First-principles data

Formula, Symmetry, Case, Functional, Remark, Result
CuNbO3F, P-1, "(001) surface plane, top layer O, then O and Cu, from the bulk band edges", HSE06, -, electron affinity 3.8 eV
Ba9La2S12, C2/m, "(110) surface plane, top layer S, then Ba, S, Ba, S and Ba, from the bulk band edges", r2SCAN+rVV10, -, electron affinity 2.3 eV
BiInTeS2, P21/m, V_In, DD-RSH-CAM, further charges may be stable, transition level above valence band (+3/+1) 0.48 eV; transition level below conduction band (+3/+1) 1.15 eV; transition level above valence band (+1/-1) 0.82 eV; transition level below conduction band (+1/-1) 0.81 eV; transition level above valence band (-1/-3) 1.18 eV; transition level below conduction band (-1/-3) 0.46 eV
Na4OI2, I4/mmm, "(100) surface plane, top layer Na4OI2, then Na4OI2", r²SCAN, -, empty surface states below conduction bottom 0.24 eV; tensile surface stress averaged over directions 0.5 N/m